Computed values

PET-MAD-S 1.6+D3(BJ) (machine-learned potential) gives Sb2Te3 in R-3m (-3% biaxial strain in the (0001) plane) an energy relative to the unstrained cell of 12.55 meV/atom and a mean in-plane stress, positive in tension of -2.126 GPa. DFT-PBEsol predicts that ordered PbS0.75Se0.25 in R-3m, no. 166 (under uniaxial strain of -1.6% in the [0001] direction) has an energy relative to the unstrained cell of 1.109 meV/atom and a uniaxial stress, positive in tension of -0.783 GPa. DFT-PBE predicts that ordered AlP0.5Sb0.5 in R3m, no. 160 (-1.6% equibiaxial strain in (0001)) has an energy relative to the unstrained cell of 5.658 meV/atom and a mean in-plane stress, positive in tension of -2.289 GPa. DFT-PBEsol gives ordered Sn0.25Si0.75 in R3m, no. 160 (+3% strain along the [0001] axis, no transverse cell relaxation) an energy relative to the unstrained cell of 9.839 meV/atom and a uniaxial stress, positive in tension of 4.397 GPa. PET-OMAD-S (machine-learned potential) predicts that zirconium tin oxide (Zr5Sn3O) in P6_3/mcm, no. 193 (+2.25% [0001]/[1-100] shear strain) has an energy relative to the unstrained cell of 1.475 meV/atom and a shear stress of 1.215 GPa. DFT-PBE predicts that GeSi3C3Sn in P3m1, no. 156 (+2.4% biaxial strain in (11-20), no Poisson relaxation) (remark: doubtful) has an energy relative to the unstrained cell of 16.37 meV/atom. DFT-PBE predicts that hafnium tin nitride (Hf3Sn3N8) in R-3m, no. 166 (+2% biaxial strain in (11-20), no Poisson relaxation) has an energy relative to the unstrained cell of 13.51 meV/atom and a mean in-plane stress, positive in tension of 7.600 GPa. MACE-MPA-0 (machine-learned potential) predicts that MnFeNi2 intermetallic in P4/mmm, no. 123 (-1% equibiaxial strain in (001)) has an energy relative to the unstrained cell of 1.717 meV/atom and a mean in-plane stress, positive in tension of -2.433 GPa. PET-MAD-S 1.6 (machine-learned potential) predicts that ZrCuHg2 in F-43m (+2% biaxial strain in the (001) plane) has an energy relative to the unstrained cell of 2.572 meV/atom and a mean in-plane stress, positive in tension of 1.124 GPa. PET-OMat-S (machine-learned potential) gives HfTiN2 in P4/mmm (-1% biaxial strain in the (100) plane) an energy relative to the unstrained cell of 3.180 meV/atom and a mean in-plane stress, positive in tension of -4.817 GPa. PET-OMAD-S (machine-learned potential) gives Na4TiP2O9 in Cmme, no. 67 (under uniaxial strain of -1% in the [001] direction) an energy relative to the unstrained cell of 0.354 meV/atom and a uniaxial stress, positive in tension of -0.837 GPa. DFT-PBE gives tetragonal CsAuCl3 perovskite in I4/mmm, no. 139 (under uniaxial strain of +0.8% in the [001] direction) an energy relative to the unstrained cell of 0.137 meV/atom and a uniaxial stress, positive in tension of 0.167 GPa. DFT-PBEsol gives indium gallium scandium nitride (InGa2ScN4) in P-42m, no. 111 (under uniaxial strain of -1% in the [100] direction) an energy relative to the unstrained cell of 0.414 meV/atom and a uniaxial stress, positive in tension of -0.928 GPa. PET-OMat-S (machine-learned potential) predicts that magnesium mercury zinc telluride (MgHgZn2Te4) in P-4m2, no. 115 (under uniaxial strain of -1.5% in the [100] direction) has an energy relative to the unstrained cell of 1.019 meV/atom and a uniaxial stress, positive in tension of -0.689 GPa. PET-OMat-S (machine-learned potential) gives FePtNi in P3m1 (-1% biaxial strain in the (0001) plane) an energy relative to the unstrained cell of 3.454 meV/atom and a mean in-plane stress, positive in tension of -4.353 GPa. GFN1-xTB (tight binding) gives a 2D sheet of ordered W0.5Mo0.5Se2 (in-plane uniaxial ε = +2.25%, ⊥ shortest lattice translation) an energy relative to the unstrained cell of 4.241 meV/atom and a uniaxial stress, positive in tension of 1.847 N/m. PET-OMAD-S (machine-learned potential) predicts that PtCuSn2 intermetallic in Pnnm, no. 58 (+3% biaxial strain in (001), no Poisson relaxation) has an energy relative to the unstrained cell of 24.84 meV/atom and a mean in-plane stress, positive in tension of 6.410 GPa. PET-OMat-S+D3(BJ) (machine-learned potential) gives W4Se5Te3 in P3m1 (-2.25% uniaxial strain along [1-100], other dimensions held) an energy relative to the unstrained cell of 5.856 meV/atom and a uniaxial stress, positive in tension of -3.987 GPa. DFT-PBE gives R8 Ge (+2% equibiaxial strain in (0001)) an energy relative to the unstrained cell of 6.830 meV/atom and a mean in-plane stress, positive in tension of 2.414 GPa. Tersoff (force field) predicts that 15R-SiC (-1.5% equibiaxial strain in (0001)) has an energy relative to the unstrained cell of 8.921 meV/atom and a mean in-plane stress, positive in tension of -9.432 GPa. DFT-PBE gives Na3VO4 in I-42m (+0.8% biaxial strain in the (001) plane) an energy relative to the unstrained cell of 0.303 meV/atom and a mean in-plane stress, positive in tension of 0.403 GPa. vdW-DF2 gives zinc blende AlP (+1% equibiaxial strain in (111)) an energy relative to the unstrained cell of 2.325 meV/atom and a mean in-plane stress, positive in tension of 1.669 GPa. DFT-PBE gives titanium tungsten oxide (TiWO5) in Amm2, no. 38 (-1.2% equibiaxial strain in (001)) an energy relative to the unstrained cell of 6.378 meV/atom and a mean in-plane stress, positive in tension of -6.141 GPa. DFT-r2SCAN predicts that TaNbRu6 in P4/mmm (+1.5% uniaxial strain along [100], other dimensions held) (remark: doubtful) has an energy relative to the unstrained cell of 3.669 meV/atom. DFT-PBEsol gives Cu3PS2Se2 in C2 (+4.5% shear strain between [100] and [010]) an energy relative to the unstrained cell of 5.340 meV/atom and a shear stress of 2.067 GPa. MEAM (force field) gives 2H-AlN (-2.4% biaxial strain in (0001), no Poisson relaxation) an energy relative to the unstrained cell of 21.38 meV/atom and a mean in-plane stress, positive in tension of -14.50 GPa. PET-MAD-S 1.6+D3(BJ) (machine-learned potential) predicts that orthorhombic LaTaO4 (+2.4% [100]/[010] shear strain) has an energy relative to the unstrained cell of 1.391 meV/atom and a shear stress of 1.351 GPa. DFT-PBE gives cesium niobium aluminum carbide (Cs3NbAl2C3) in P-62m, no. 189 (+4.5% [1-100]/[11-20] shear strain) an energy relative to the unstrained cell of 4.183 meV/atom and a shear stress of 1.439 GPa. PET-OMat-S (machine-learned potential) predicts that ordered Sc0.5Al0.5N in C2/m, no. 12 (under uniaxial strain of -1% in the [001] direction) has an energy relative to the unstrained cell of 1.125 meV/atom and a uniaxial stress, positive in tension of -3.586 GPa. rigid-ion Morse (force field) gives Mg2Zn5O7 in R3m (+1% biaxial strain in the (10-10) plane) an energy relative to the unstrained cell of 1.241 meV/atom and a mean in-plane stress, positive in tension of 1.683 GPa. DFT-r2SCAN predicts that wurtzite AlAs in P63mc (+3% biaxial strain in the (0001) plane) has an energy relative to the unstrained cell of 21.33 meV/atom and a mean in-plane stress, positive in tension of 4.786 GPa. PET-OMat-S+D3(BJ) (machine-learned potential) predicts that rock-salt NaBr in Fm-3m (+2.4% biaxial strain in the (001) plane, other dimensions held) has an energy relative to the unstrained cell of 4.607 meV/atom and a mean in-plane stress, positive in tension of 1.141 GPa.